Simulation summary

Compound; Space group; Case; Functional; Remark; Result
Cd6Nd; No. 139; -; r2SCAN; -; formation energy from the elements -0.20 eV/atom
Na2CuO2; Cmc21; -; r2SCAN+DMFT at 600 K with no U on the anions, paramagnetic, from the conductivity under 0.5 eV; as a metal, which may be false; DMFT plasma frequency from the optical conductivity below 0.5 eV 2.12 eV
Cu2ZnSiTe3S; Cm; -; r2SCAN with independent particles and HSE06's gap; -; "polarization-dependent absorption edge shift 0.27 eV; electronic contribution to the relative permittivity at the independent-particle level 9.06; theoretical maximum solar cell efficiency for a film 30 nm thick 8.1 %; absorption coefficient at 589 nm 7.56 per μm"
Hf2Sb3Te; No. 58; (210) surface plane; r2SCAN+rVV10; -; surface energy γ 0.82 J/m2